## (110) surface of ZnF<sub>2</sub>, ligand transfer F* + SiCl3(CH3) → Cl* + SiFCl2(CH3), which hands Cl to a top Zn atom (originally bonded to 5 F), 1.65 nm² cell
r2SCAN+rVV10 results
remark: this method missed its lab check on barriers; a more strongly bound state lies off this path
E<sub>a</sub>,overall (largest rise from any state to a later one, incl. desorption): 0.80 eV

## N2O adsorbed on fluorinated anatase TiO2(101), with 5.2 terminal F and 5.2 bridging F per nm², coverage 0.86 per nm², intact
r2SCAN+rVV10 results
shortest nonbonded distance from O of the adsorbed species to Ti of the substrate surface: 3.69 angstrom
largest Δr(N–O) upon adsorption: 0.003 angstrom
largest N-N bond length change upon adsorption: -0.001 angstrom